[r²SCAN+rVV10] short-circuited TiN(111)/Pca2_1-Hf0.5Zr0.5O2(001)/TiN(111) heterostructure with each electrode terminated by its Ti plane, 8 cation planes thick, ordered alloy, rock-salt TiN strained to fit the film, abrupt single-domain model, polarization counted from cubic fluorite, polarized from bottom to top, with one O moved from the film's outermost layer into the electrode at the top interface, one per 79 Å², neutral cell (remark: not checked against measurements; an electrode reconstructed; the defect may be spread over several sites; the film became distorted at an interface): distance from the emptied site to the nearest Zr (after relaxation) = 2.03 Å, distance from the emptied site to the nearest O (after relaxation) = 2.34 Å, distance from the emptied site to the nearest Hf (after relaxation) = 1.87 Å, distance from the moved O to the nearest Ti (after relaxation) = 2.13 Å, distance from the moved O to the nearest O (after relaxation) = 2.94 Å, distance from the moved O to the nearest N (after relaxation) = 2.98 Å